First-principles data

At the r²SCAN on HSE06 geometries level, the point defect Cu_{Si} in zincblende CSi (3C polytype, charge -1, spin 1, about C3v symmetry, nucleus: Cu with 4 C at 1.99 to 2.02 Å, part of the defect and with the most spin) (remark: transition-metal guests' couplings missed their lab check; the orbital term is left out, and may be large) shows a ⁶³Cu anisotropic hyperfine constant b (A∥ = a + 2b) of -46.2 MHz.
According to r²SCAN on HSE06 geometries, Li on Ga's site next to Zn on Ga's site in wurtzite GaN (space group P63mc) (charge -1, spin 1, about Cs symmetry, nucleus: N with 2 Ga at 1.92 Å, 1 Zn at 2.00 Å and 1 Li at 2.19 Å, 3.56 Å from the atom with the most spin) (remark: in a test radical the isotropic part was over 25% off the all-electron value) has an isotropic hyperfine parameter A_iso of ¹⁴N of 23.8 MHz and an axial part b of the ¹⁴N hyperfine interaction (A∥ = a_iso + 2b) of 16.1 MHz.
At the r²SCAN+rVV10 on rev-vdW-DF2 geometries level, an ordered monolayer of the amine C8H19N (R-NH2 → RNH2*, R = octyl) on bare AlN(10-10) (4.32 molecules per nm², 2 per cell) (remark: not checked against measurements; protons moved, so the layer isn't quite the equation's product) shows a per-molecule reaction energy ΔEr (from the uncoated surface and gaseous reactant, ΔEr < 0 favorable) of -3.17 eV.
At the r²SCAN+rVV10 level, the band of the antisymmetric Ti-N stretch of NH bonded to three Ti (mixed with the antisymmetric Ti-N stretch of N bonded to Mo and three Ti; 13 modes per cell) at the reacting site after the step N-H* + MoO2Cl2 → N-MoO2Cl* + HCl on TiN(111) capped by a complete NH layer at the positions of the next N layer (0.9 nm² supercell) (remark: such values missed their lab check in r2SCAN+rVV10; an idealized termination; the product may have lower forms; less sure, as it couples to atoms that were held) shows an intensity-weighted mean harmonic frequency of 445 1/cm and a harmonic wavenumber after deuteration (H → D) of 435 1/cm.